crystal & symmetry & case & functional & result \\
\hline
trigonal InGa$_{2}$AsSb$_{2}$ & P3m1 & -3% biaxial strain in the (10-10) plane & DFT (r2SCAN) & theoretical bandgap energy 0.00 eV \\
monoclinic HfZr$_{2}$N & C2 & +1% uniaxial strain along [100], other dimensions held & DFT (r2SCAN) & lowest zone-center optical phonon frequency (negative if imaginary) 91.17 1/cm \\